crystal, space group, system, method, remark, result
trigonal Al2MoVN4, #156, -, PBEsol, -, lowest optical phonon at the zone centre (negative if imaginary) 54.87 cm⁻¹
tetragonal Ti2Ru3Al, #123, -, HSE06, -, calculated band gap 0.0 eV
rhombohedral Ni3AgAu2In6, #148, (0001) plane strained biaxially by +1.5%, PBEsol, without LO-TO splitting, highest zone-center phonon frequency 235 cm-1
cubic Sr2AuP, #225, -, PBEsol, -, calculated smallest direct gap 0.892 eV